Simulation summary

Formula	Space group	Method	Remark	Formation energy referenced to the C2/m phases of La$_{2}$Fe$_{2}$Al$_{2}$C and La$_{2}$Fe$_{2}$Si$_{2}$C [meV atom⁻¹]
La$_{2}$Fe$_{2}$AlSiC	Cm	DFT-LDA	doubtful: it includes the strain energy of another functional's geometry	-11.29